Calculated properties

crystal & symmetry & case & method & result \\
\hline
orthorhombic ZnTiO$_3$ (zinc titanium oxide) & Pnma & - & DFT (PBEsol) & elastic Debye temperature 655.5 K \\
orthorhombic intermetallic Au$_2$In & Pnma & same cell size and shape as Pd$_2$In & optPBE-vdW & density of states within about 0.4 eV of the Fermi level 0.270 states/eV per atom \\